Calculated properties

| compound | space group | functional | elastic tensor component C44 [GPa] | elastic tensor component C55 [GPa] | elastic tensor component C66 [GPa] |
|---|---|---|---|---|---|
| Ba2PdCuSn4 | Amm2, No. 38 | DFT (r2SCAN) | 32.5 | 40.6 | 30.3 |